First-principles data

Ruddlesden-Popper Sr₃Cr₂O₇
functional: DFT (r2SCAN)
bulk modulus: 159 GPa

Tl5Cd2Te5 [C2/m]
functional: r2SCAN+rVV10
bulk modulus: 27 GPa

scheelite-type bismuth arsenate
functional: r2SCAN+rVV10
bulk modulus: 149 GPa

orthorhombic CsCuO [#63]
functional: r2SCAN+U
bulk modulus: 23 GPa